DFT results

Q: What does hybrid DFT (HSE06) give for the (11-20) face of rhombohedral NaAcTe2 [No. 166] (4.7 Å thick film)?
A: The electron affinity (EA) is 2.34 eV.

Task: estimate the HISS result for a thin film exposing the (010) face of MnB4 (slab thickness of about 11 Å).
Answer: calculated band gap 0.00 eV

Task: estimate the DFT (r2SCAN) result for the (110) face of tetragonal Fe4Pt5 [No. 139] (22.7 Å thick film).
Answer: average nearest-neighbour interatomic distance 2.638 Å, height difference between the highest and lowest nuclei in the film 20.91 Å and shortest interatomic distance 2.597 Å

Q: What does HSE12s give for the (0001) face of trigonal Na3InCl6 (18.5 Å thick film) (remark: doubtful: it includes the strain energy of another functional's geometry)?
A: The surface energy γ is 0.11 J m⁻².

Task: estimate the hybrid DFT (HSE06) result for the (110) face of monoclinic BeTlCl3 [No. 12] (13.6 Å thick film).
Answer: electron affinity (EA) 2.20 eV

Q: What does DFT (r2SCAN) give for Au substituting for Pt (8-fold site) in Ca2Pt6Pd2P [Cm] (1 in 18)?
A: The electronic density of states near the Fermi level (within about 0.4 eV) is 0.451 states/eV per atom.

Task: estimate the DFT (PBEsol) result for the (10-10) face of hexagonal LaScCu4 [No. 191] (11.0 Å thick film).
Answer: electron work function 4.17 eV

Q: What does DFT (PBEsol) give for a neutral phosphorus-site vacancy (V_{P}) (site 2 of 2) in monoclinic Al3N2P [No. 8] (36-atom supercell, referenced to the pure elements)?
A: The E_f is 1.51 eV.